Formula & Space group & Case & Functional & Remark & Result \\
\hline
hexagonal InO2SeZr4 & P-6m2 & - & DFT (LDA) & - & volume 16.0 Å³ per atom \\
monoclinic Bi2S2Te & C2/m & -0.75% axial strain in the [100] direction & r²SCAN+D3(BJ) & - & lattice constant a 7.145 Å; lattice constant b 4.167 Å; lattice constant c 9.936 Å; density 7.042 g/cm³; mean distance to the nearest neighbour 2.837 Å; shortest distance from S to its first shell of neighbours 2.740 Å \\
Cd2ZnS2Te & P3m1 & - & Stillinger-Weber (force field) & - & shear modulus (Hill average) 32.75 GPa; Young's modulus (Hill average) 84.71 GPa; elastic constant C11 120.9 GPa; elastic constant C12 51.20 GPa; elastic constant C13 40.37 GPa; elastic constant C33 110.6 GPa \\
SbSO & I4/mmm & - & DFT-PBEsol & - & density of states within about 0.4 eV of the Fermi level 0.116 states/eV per atom; highest zone-centre vibration of the computed cell 508.5 cm⁻¹ \\
Ca2N2F & C2/c & +2% biaxial strain in the (001) plane, other dimensions held & DFT-PBEsol & - & lowest optical phonon at the zone centre (negative if imaginary) 137.5 cm⁻¹ \\
infinite-layer SrCuO2 & P4/mmm & - & PET-OMAD-S (machine-learned potential) & - & volume 12.9 Å³ per atom \\
rhombohedral Zn3InSnSe2 (zinc indium tin selenide) & R-3m & - & PET-OMat-S (machine-learned potential) & - & formation energy -0.07 eV per atom \\
Mg2NiAg3 & R-3m & - & hybrid DFT (HSE06) & - & volume 17.9 Å³ per atom \\
orthorhombic Zr2CoSi2 (zirconium cobalt silicide) & Immm & - & DFT (LDA) & doubtful: it includes the strain energy of another functional's geometry & formation energy -0.96 eV per atom \\
orthorhombic Ge2N2O & Cmc21 & - & DFT (r2SCAN) & without LO-TO splitting & highest zone-center phonon 913 cm⁻¹ \\
ZnWF6 & R-3 & - & DFT (r2SCAN) & without LO-TO splitting & highest zone-center phonon 631 cm⁻¹ \\
trigonal Be5MgS2Te4 & P3m1 & +1.5% axial strain in the [0001] direction & PBEsol+D3(BJ) & - & energy relative to the unstrained cell 1.847 meV/atom; uniaxial stress, positive in tension 1.996 GPa \\
orthorhombic AgGeLaMgSi & C2221 & - & hybrid DFT (HSE06) & - & density of states within about 0.4 eV of the Fermi level 0.351 states/eV per atom; highest zone-centre vibration of the computed cell 350.8 cm⁻¹; energy of mixing from MgLaAgSi2 and MgLaAgGe2 in the I-4m2 structure 3.280 meV/atom \\
rhombohedral C5MoSi3Ta & R3m & - & HSE12s & - & density of states within about 0.2 eV of the Fermi level 0.268 states/eV per atom \\
orthorhombic Mg-Pd compound MgPd5 & Cmmm & +2.4% (001) biaxial strain & DFT (r2SCAN) & - & lowest optical phonon at the zone centre (negative if imaginary) 103.8 cm⁻¹ \\
zinc-blende AlP & - & +3% (111) biaxial strain & DFT-PBEsol & - & volume 21.4 Å³ per atom \\
orthorhombic LiFeF4 (lithium iron fluoride) & Cmmm & +1.6% axial strain in the [100] direction & r²SCANh & - & calculated band gap 3.77 eV \\
monoclinic Rh-Sn-Pb compound Rh10SnPb & C2/m & uniaxial strain ∥ [100]: +2%, transverse dimensions constant & DFT (r2SCAN) & - & mean distance to the nearest neighbour 2.709 Å; shortest distance from Rh to its first shell of neighbours 2.665 Å; longest distance from Rh to its first shell of neighbours 2.842 Å \\
In2AlGa3As6 & P1 & - & DFT (r2SCAN) & doubtful & static dielectric constant 13.7 \\
Mg3ZrTi2N6 & C2/m & - & BLYP & - & formation energy -1.37 eV per atom \\
tetragonal Al2As2BP & I-4m2 & - & DFT (LDA) & - & shear modulus (Hill average) 55.86 GPa; Young's modulus (Hill average) 140.5 GPa; elastic constant C11 178.6 GPa; elastic constant C12 33.87 GPa; elastic constant C13 68.12 GPa \\
triclinic B2BaSiTe6 & P1 & - & DFT-PBEsol & - & lowest optical phonon at the zone centre (negative if imaginary) 45.59 cm⁻¹; mean electronic relative permittivity 10.46; long-wavelength refractive index (mean over directions) 3.233 \\
rhombohedral CN3Ti3V & R3m & - & hybrid DFT (HSE06) & - & density of states within about 0.2 eV of the Fermi level 0.298 states/eV per atom \\
orthorhombic BeHgZnSe3 (beryllium mercury zinc selenide) & Imm2 & - & DFT (r2SCAN) & - & lowest optical phonon at the zone centre (negative if imaginary) 27.70 cm⁻¹; mean lattice thermal conductivity at 300 K 2.021 W/(m K); mean lattice thermal conductivity at 300 K with a single isotope of each element 2.061 W/(m K) \\
monoclinic Cd2PPb2Sb3 & C2 & - & TM & - & calculated band gap 0.00 eV \\
MoSi2-type AlAu2 & - & +2% (110) biaxial strain & PET-OMAD-S (machine-learned potential) & - & lowest optical phonon at the zone centre (negative if imaginary) 68.04 cm⁻¹ \\
rhombohedral SnZrCl6 (tin zirconium chloride) & R-3 & - & hybrid DFT (HSE06) & without LO-TO splitting & highest zone-center phonon 327 cm⁻¹ \\
cubic Mn-Au-Ga compound MnAu2Ga & Fm-3m & uniaxial strain ∥ [110]: +2.4%, transverse dimensions constant & SCAN+rVV10 & - & magnetic moment 1.05 μB per atom \\
orthorhombic Al3As2InP2 & Amm2 & uniaxial strain ∥ [100]: +3.6%, transverse dimensions constant & PBE0 & - & calculated smallest direct gap 2.790 eV \\
monoclinic AsP2SbSi2Zn2 & C2 & - & DFT (r2SCAN) & doubtful & electron effective mass 0.26 electron masses \\
hexagonal Zr-Ag compound ZrAg3 & P63/mmc & - & r²SCAN+SOC & - & formation energy 0.05 eV per atom \\
orthorhombic As3Ga3InP & Amm2 & - & r²SCAN+D4 & - & formation energy -0.40 eV per atom \\